Calculated properties

## TiSi2 in Cmcm, Mg on Si's site, the lowest of the inequivalent sites
PBEsol on r2SCAN geometries results
remark: not checked against measurements
solution energy of Mg relative to bulk Mg and bulk Si: 0.99 eV

## W$_{2}$N in I4$_{1}$/amd, unsupported (101) film with a thickness of 0.38 nm, made, 6 atomic planes, top and bottom surfaces W-terminated, each truncated 0.94 Å outside the adjacent N/W plane, at 300 K with current in the [1$\bar{1}$$\bar{1}$] direction
PBEsol on rescaled r2SCAN geometries results
remark: not checked against measurements
conductance per unit width in the ballistic limit: 5.29 G₀/nm
specific ballistic conductance G$_{b}$/A: 1.09 ×10¹⁵ S/m²
Sharvin conductance per unit area relative to the bulk value: 1.30
conductivity normalised by its bulk value at the same constant τ: 0.915

## 4H-SiC, complex formed by a Sc-for-Si substitution and O in an interstitial position, 4H polytype, charge +1, spin 1, on the quasi-cubic site of Si, about C1 symmetry, nucleus: Sc with 1 O at 2.03 Å and 5 C at 2.08 to 2.63 Å, part of the defect, 2.48 Å from the atom with the most spin
PBEsol on HSE06 geometries results
remark: the ground state is unsure
Voronoi spin population of the atom: 0.169 electrons

## Sb2Te3 in R-3m, tetradymite structure, in shear on (0001) along [2-1-10], other stresses relaxed
rev-vdW-DF2 results
true shear stress at a shear strain of 1.4%: 0.28 GPa
true shear stress at a shear strain of 3.5%: 0.59 GPa
true shear stress at a shear strain of 4.4%: 0.68 GPa
true shear stress at a shear strain of 5.2%: 0.72 GPa
true shear stress at a shear strain of 6.1%: 0.70 GPa
true shear stress at a shear strain of 7%: 0.67 GPa

## MoC in P-6m2, interstitial F, under 1 bar each of HF and H2, if no compound forms
r2SCAN+rVV10 on rescaled r2SCAN geometries results
remark: not checked against measurements
base-10 logarithm of the solid solubility of fluorine at 100 °C in atoms per matrix atom: -69.0
base-10 logarithm of the solid solubility of fluorine at 400 °C in atoms per matrix atom: -40.3
base-10 logarithm of the solid solubility of fluorine at 800 °C in atoms per matrix atom: -26.9

## Gd- and F-doped o-HfO$_{2}$ (Pca2₁), Gd on 12.5% of cation sites and F on 6.25% of anion sites, zero stress, one Hf$_{28}$Gd$_{4}$O$_{60}$F$_{4}$ special quasirandom structure (SQS)
r2SCAN+rVV10 results
mean Bader charge on Gd atoms: 2.22 e
mean Bader charge on Hf atoms: 2.73 e
mean Bader charge on O atoms: -1.37 e
mean Bader charge on F atoms: -0.82 e

## gaseous MoCl5(NiPr2), name: pentachloro(diisopropylamido)molybdenum
G0W0@ωB97X-D3(BJ)//ωB97X-D3(BJ) results
remark: not checked against measurements; spin-contaminated
negative of the energy of occupied level 7 relative to vacuum, counted from the highest, degenerate levels grouped: 11.1 eV
negative of the energy of occupied level 8 relative to vacuum, counted from the highest, degenerate levels grouped: 11.1 eV
negative of the energy of occupied level 9 relative to vacuum, counted from the highest, degenerate levels grouped: 11.9 eV
negative of the energy of occupied level 10 relative to vacuum, counted from the highest, degenerate levels grouped: 12.1 eV
negative of the energy of occupied level 11 relative to vacuum, counted from the highest, degenerate levels grouped: 12.6 eV
negative of the energy of occupied level 12 relative to vacuum, counted from the highest, degenerate levels grouped: 13.0 eV

## amorphous Ga-Zn-O with Ga:Zn = 1:5, Zn atom (bonded to 5 O at 1.98 to 2.16 Å), quenched sample no. 5, free of defects
HSE06 on r2SCAN geometries results
remark: such values missed their lab check; a learned potential made the glass
⁶⁷Zn NMR quadrupolar coupling parameter C_Q: 28.5 MHz